Simulation summary

crystal & symmetry & system & method & median mean free path of heat-carrying phonons [nm] & κ-weighted median phonon speed [km/s] & κ-weighted median phonon relaxation time [ps] \\
\hline
Bi$_2$CeLi$_3$ & P$\bar{3}$m1, No. 164 & at 300 kelvin & r²SCAN & 50 & 1.7 & 28 \\